First-principles data

Task: estimate the PBEsol result for the (11-20) surface of Ba2AuCu (R3m) (9.1 Å film).
Answer: density of states within about 0.2 eV of the Fermi level 0.706 states/eV per atom

Task: estimate the r2SCAN+SOC result for the (010) surface of triclinic Pd8GaTe2 (P-1) (12.0 Å film).
Answer: density of states within about 0.2 eV of the Fermi level 0.498 states/eV per atom

Task: estimate the r2SCAN+SOC result for tetragonal TiZnBi (I4/mmm).
Answer: density of states within about 0.2 eV of the Fermi level 0.579 states/eV per atom

Task: estimate the HSE06 result for the (110) surface of monoclinic In8Sn3 (C2/m) (4.3 Å film) (remark: doubtful).
Answer: density of states within about 0.2 eV of the Fermi level 0.398 states/eV per atom